Simulation summary

trigonal MgI2 (0001) covered by hexagonal CdSe (10-10) by r²SCAN+rVV10 => separation work 0.208 J/m^2, shortest nearest-neighbour distance across the interface 3.77 angstrom, interface dipole barrier 0.414 eV
Si2C2H3Cl5 [P-1] by DFT (r2SCAN) => computed VBM–CBM gap 5.7 eV
tetragonal ZnGeAs2 (100) covered by orthorhombic SrBi2Ta2O9 (100) by r²SCAN+rVV10 with HSE06 band edges => valence band offset (SrBi2Ta2O9 relative to ZnGeAs2) -3.40 eV, conduction band offset (SrBi2Ta2O9 relative to ZnGeAs2) -0.690 eV
cubic MgS (100) covered by cubic BaS (100) by r²SCAN+rVV10 => separation work 0.431 J/m^2, shortest nearest-neighbour distance across the interface 2.59 angstrom, interface dipole barrier -0.748 eV
Im-3m Fe(100) on I-42m Cu2ZnGeSe4(001) by r²SCAN+rVV10 => shortest nearest-neighbour distance across the interface 2.40 angstrom, interface dipole barrier -0.838 eV
hexagonal MoTe2 (0001) covered by tetragonal Ba2ZnN2 (001) by r²SCAN+rVV10 => separation work 0.574 J/m^2, shortest nearest-neighbour distance across the interface 3.61 angstrom, interface dipole barrier -2.69 eV
orthorhombic YAlO3 (001) covered by sillenite Bi12GeO20 (110), coincidence cell 2 by r²SCAN+rVV10 with HSE06 band edges => valence band offset (Bi12GeO20 relative to YAlO3) 0.640 eV, conduction band offset (Bi12GeO20 relative to YAlO3) -3.35 eV
AlAsSb (12.5% Sb)/InGaAs (75% In) heterojunction, (001) orientation, at the in-plane lattice constant of InP by HSE06 + SOC => conduction band offset (In0.75Ga0.25As relative to AlAs0.875Sb0.125) -0.788 eV, valence band offset (AlAs0.875Sb0.125 relative to In0.75Ga0.25As) -0.300 eV, computed bandgap of AlAs0.875Sb0.125 1.54 eV, computed bandgap of In0.75Ga0.25As 0.448 eV
cubic K2SnCl6 (111) covered by cubic Ge (111) by r²SCAN+rVV10 => separation work 0.648 J/m^2, shortest nearest-neighbour distance across the interface 2.21 angstrom, interface dipole barrier -1.32 eV
Pbcn FeAl3Si2(110) on Ibam SiS2(100) by r²SCAN+rVV10 with HSE06 band edges (remark: this method failed a lab check: a barrier's change between two metals on one substrate) => Schottky barrier Φn 0.725 eV, Schottky barrier Φp 3.15 eV
orthorhombic Sn2S3 (001) covered by tetragonal ZrO2 (001) by r²SCAN+rVV10 with HSE06 band edges => valence band offset (ZrO2 relative to Sn2S3) -3.23 eV, conduction band offset (ZrO2 relative to Sn2S3) 1.23 eV
vertical antimonene/ZnPS3 heterostructure of monolayers by r²SCAN+rVV10 with HSE06 band edges => conduction band offset (antimonene relative to ZnPS3) -0.0296 eV
Zr2Zn2Al [I4/mmm] by DFT (r2SCAN) => total magnetic moment per atom 0.0 μB/atom
perovskite SrBiO3 (10-1) covered by hexagonal Hf (0001) by r²SCAN+rVV10 (remark: this method failed a lab check: work of separation) => separation work 5.02 J/m^2
MgIn2GeN4 [I-42m] by DFT (r2SCAN) => ρ_calc 5.84 g/cm3, signed distance to the hull of all other phases (positive above) 40 meV per atom, cohesion energy 4.07 eV per atom
cubic Cs2PbCl6 (100) covered by rhombohedral NaScO2 (10-14) by r²SCAN+rVV10 with HSE06 band edges => valence band offset (NaScO2 relative to Cs2PbCl6) 0.854 eV, conduction band offset (NaScO2 relative to Cs2PbCl6) 4.22 eV